First-principles data

HSE06 gives a two-dimensional crystal of CrPSe4 (C2/m) (1-layer) a CBM depth below vacuum of 4.85 eV.
PBE predicts that In5AlAs6 (010) (Cm) (film thickness 19.2 Å) has a CBM depth below vacuum of 4.17 eV.
PBE gives GaIn2SbAs2 (11-20) (P3m1) (film thickness 4.4 Å) a CBM depth below vacuum of 3.71 eV.
RPBE+D3 predicts that a two-dimensional crystal of ordered As2S1.5Se1.5 (remark: doubtful) has a CBM depth below vacuum of 4.22 eV.